crystal & space group & functional & intrinsic electrical conductivity in the a direction divided by the relaxation time at 600 K [×10¹⁸ per Ω m s] & intrinsic electrical conductivity in the a direction divided by the relaxation time at 900 K [×10¹⁸ per Ω m s] & relaxation-time-normalized electrical conductivity of the undoped crystal parallel to the b axis at 600 K [×10¹⁸ per Ω m s] & relaxation-time-normalized electrical conductivity of the undoped crystal parallel to the b axis at 900 K [×10¹⁸ per Ω m s] & intrinsic σ/τ along c at 600 K [×10¹⁸ per Ω m s] & intrinsic σ/τ along c at 900 K [×10¹⁸ per Ω m s] \\
\hline
calcium gold tin selenide CaAu$_2$SnSe$_4$ & I222 & r2SCAN + spin-orbit coupling & 1.2e-05 & 0.0014 & 1.6e-05 & 0.0020 & 8.9e-06 & 0.0013 \\